Simulation summary

| crystal | symmetry | system | functional | remark | ²⁷Al Fermi contact coupling A_iso [MHz] | ²⁷Al anisotropic hyperfine constant b (A∥ = a + 2b) [MHz] |
|---|---|---|---|---|---|---|
| AlN | - | Ca–Hf defect pair (Ca_Al–Hf_Al), charge -1, spin 1/2, about C1 symmetry, nucleus: Al with 4 N at 1.89 to 1.92 Å, 2.99 Å from the atom with the most spin | r²SCAN on HSE06 geometries | the isotropic part lacks core polarization | 15.6 | 7.17 |
| alpha-Al2O3 | R-3c | C–Cl defect pair (C_O–Cl_O), charge 0, spin 1/2, about C1 symmetry, nucleus: Al with 5 O at 1.89 to 2.06 Å and 1 C at 1.91 Å, 1.91 Å from the atom with the most spin | DD-PBE0 on HSE06 geometries | the isotropic part lacks core polarization | -17.5 | 2.77 |